DFT results

We ran HSE06 + SOC on hole carriers in Bi3TaO7 (space group C2221) and found that its thermopower S with 1e+18 carriers/cm³ at 300 K is 683 uV/K, its thermopower S with 1e+19 carriers/cm³ at 300 K is 485 uV/K, its thermopower S with 1e+20 carriers/cm³ at 300 K is 292 uV/K and its thermopower S with 1e+21 carriers/cm³ at 300 K is 118 uV/K.
We ran r2SCAN+U on neodymium orthoferrite (NdFeO3) and found that its ω_max is 659 cm-1, its first moment of the normalized phonon density of states is 319 cm-1, its θ_D (from mean phonon frequency) is 612 K, its widest phononic band gap is 54 cm-1, its vibrational zero-point energy is 59.4 meV atom⁻¹ and its constant-volume specific heat capacity at 298 K is 0.404 J/g·K.